Computed values

r²SCAN with HSE06's shift gives amorphous (ZrO2)0.817(Y2O3)0.183 (remark: a learned potential made the glass) a calculated Tauc gap of 5.076 eV and a refractive index at 633 nm of 2.124.

r²SCAN+rVV10 predicts that amorphous Si57K30P13 oxide (remark: a learned potential made the glass; this method failed its lab check; its conductivities tend to be low) has a Allen-Feldman thermal conductivity (600 K) of 0.698 W/(m K).

r²SCAN+rVV10 predicts that amorphous Ta68Hf32 oxide (remark: a learned potential made the glass) has an electronic dielectric constant of 4.07 and a static dielectric constant of 16.6.

HSE06 gives the H_i defect in amorphous Hf33.33O66.67 (at.%) (averaged over sites) (remark: this method failed its lab check; a learned potential made the glass; the carrier often lies away from the defect) a transition level above valence band (+1/0) of 4.92 eV, a transition level below conduction band (+1/0) of 0.71 eV, a transition level above valence band (0/-1) of 2.53 eV and a transition level below conduction band (0/-1) of 3.10 eV.

r²SCAN+rVV10 gives amorphous (SiO2)0.561(Al2O3)0.259(B2O3)0.18 (remark: a learned potential made the glass; the cells have voids) an electronic dielectric constant of 2.30 and a static dielectric constant of 4.88.

HSE06 predicts that H on N's site in amorphous Si3N4 (mean over sites) (remark: this method failed its lab check in oxides; a learned potential made the glass; the carrier often lies away from the defect) has a transition level above valence band (0/-1) of 3.24 eV and a transition level below conduction band (0/-1) of 0.97 eV.

HSE06 predicts that the Ag_i defect in amorphous Al25Hf12.5O62.5 (at.%) (averaged over sites) (remark: this method missed its lab check; a learned potential made the glass) has a vertical level above valence band (charge 0 to -1) of 5.60 eV, a vertical level below conduction band (charge 0 to -1) of 0.13 eV, a vertical level above valence band (charge -1 to 0) of 2.55 eV and a vertical level below conduction band (charge -1 to 0) of 3.18 eV.

r²SCAN+rVV10 predicts that amorphous (In2O3)0.37(SnO2)0.329(ZnO)0.192(SiO2)0.11 (remark: a learned potential made the glass; this method failed its lab check; its conductivities tend to be low) has a Allen-Feldman thermal conductivity at 300 K of 0.732 W/(m K) and a thermal diffusivity at 300 K of 0.297 mm²/s.